DFT results

r2SCAN+rVV10 gives UHSe2 (space group R3m) an electrons per atom (filled shells, U 6d) of 2.8, an electrons per atom (filled shells, U 5f) of 2.7, a band centre from the valence band top (filled shells, U 5f) of -1.16 eV, an electrons per atom (filled shells, H 1s) of 0.9, a band centre from the valence band top (filled shells, H 1s) of -3.96 eV and an electrons per atom (filled shells, Se 4p) of 4.1.

r2SCAN+U gives MgMn4O8 (space group Pc) an elastic constant (C46) of -5.0 GPa.

r²SCAN gives K(HF)(H2PO4) (space group P2_1/c) a field gradient Vzz (K) of 0.95 ×10²¹ V/m², a field gradient's asymmetry (K) of 0.50, a quadrupole coupling size (K) of 1.39 MHz, a highest NQR line (K) of 0.721 MHz, a field gradient Vzz (P) of -3.54 ×10²¹ V/m² and a field gradient's asymmetry (P) of 0.46.

r²SCAN predicts that La5Ta2O12 (space group C2/m) has a mean Bader charge (La) of 2.16 e, a mean Bader charge (Ta) of 2.75 e and a mean Bader charge (O) of -1.36 e.